Simulation summary

formula & case & method & remark & quadrupole coupling C_Q of ¹⁷O [MHz] \\
\hline
low-density a-InGaZnO₄ model with ρ = 5.24 g·cm⁻³ & O atom (bonded to 1 Ga and 2 Zn; 3.01 Å from the defect) at an O vacancy holding one H (charge -1; as H on metal; the missing O was bonded to 2 Ga and 1 Zn; nearest metals Ga at 1.8 Å, Ga at 1.9 Å, Zn at 2.4 Å, Zn at 3.1 Å and Zn at 3.3 Å) & HSE06 on r2SCAN geometries & such values missed their lab check; a learned potential made the glass; metals trap two of the electrons, and in HSE06 such forms are almost never as stable as charge +1 & 2.74 \\